Computed values

When a nanosheet of monoclinic Cl2O2Pb2Sr (C2/m) (1 layer) is calculated with HISS, the calculated E_gap is 4.5 eV.
We ran HSE06 on hexagonal Br3FrMn (P63/mmc) (remark: not the ground state) and found that its calculated E_gap is 3.6 eV.
We ran vdW-DF3-opt1 on a (10-10)-oriented hexagonal IrScTi surface (P-62m) (15.0 Å film) and found that its calculated E_gap is 0.0 eV.
We ran r2SCAN on a (100)-oriented tetragonal FeNiSi2Zr surface (I-4m2) (7.4 Å film) and found that its calculated E_gap is 0.0 eV.